DD-r2SCANH with spin-orbit coupling run on monoclinic Cu₂C₆N₅H₄Br [Cc, No. 9] finished: excess of the least direct gap over the band gap by DD-r2SCANH = 0.17 eV
r2SCAN+rVV10 run on trigonal BFO₃Sn₂ [P321, No. 150] finished: formation energy = -2.02 eV per atom
at 0 K, r2SCAN+rVV10 run on monoclinic Br₄Cl₂Li₃Y [C2, No. 5] finished: largest clamped Pockels coefficient r = 1.17 pm/V, clamped n³r in the best direction = 6.5 pm/V, largest clamped n³r over the permittivity along the field = 0.64 pm/V
r2SCAN+rVV10 run on orthorhombic H₂Li₃P [Pmc2₁, No. 26] finished: density = 1.39 g/cm³, cohesive energy = 2.69 eV/atom
DFT-r2SCAN run on AcNiGe2Si [I4mm] finished: net magnetic moment = 0.00 μB per atom
DFT-r2SCAN run on tetragonal AlMg₂Pt₂ [I4/mmm, No. 139], wavelength: 633, thickness: 10 finished: yellowness b* = 3, chroma C* = 4, share of sunlight that a flat surface absorbs = 32 %, transmittance of daylight through a film 10 nm thick = 30 %, width of the hyperbolic range of photon energy = 0.00 eV, contrast of the reflectance between polarisations at 633 nm = 13 points
DFT-r2SCAN run on orthorhombic CsGaO₄Si [Pna2₁, No. 33] finished: static dielectric constant = 7.2
HSE06+D3 run on orthorhombic iodine bromide [Cmcm, No. 63] finished: theoretical least direct gap = 2.56 eV, density = 4.81 g/cm³ [lab value: IBr (Cmc21): density = 4.42 g/cm³ (298 K)]
r2SCAN+rVV10 run on hexagonal AlCuLu [P6̄2m, No. 189] finished: width of the hyperbolic range of photon energy = 0.00 eV, chroma C* = 2, lightness L* = 78, redness a* = 1, yellowness b* = -1, least plasma energy over polarisations = 4.07 eV
r2SCAN+rVV10 run on trigonal Ca₂H₃ [P3̄m1, No. 164] finished: volume = 14.2 Å³ per atom
r2SCAN+D4 run on rhombohedral bismuth triselenide [R3̄m, No. 166] finished: static dielectric constant = 58.7 [lab value: static permittivity = 113 (in the basal plane)]
r2SCAN+rVV10 run on cubic BiBr₆Cs₂Tl [Fm3̄m, No. 225] finished: formation energy = -1.36 eV per atom
DFT-r2SCAN run on antiperovskite BiCa₃N [Pm3̄m, No. 221] finished: density = 4.89 g/cm³, energy above competing phases = -124 meV/atom, cohesive energy = 3.88 eV/atom
DFT-r2SCAN run on orthorhombic Ac₂Hf₃O₉ [Imm2, No. 44] finished: volume = 14.8 Å³ per atom
DFT-HSE06 run on trigonal O₆PtTeZn [P312, No. 149] finished: theoretical least direct gap = 3.79 eV, density = 7.89 g/cm³, energy above competing phases = -15 meV/atom
r2SCAN+rVV10 run on orthorhombic BaHSb [Imm2, No. 44] finished: density = 4.87 g/cm³, energy above competing phases = 112 meV/atom, cohesive energy = 3.15 eV/atom, states at Fermi level = 0.11 per eV per atom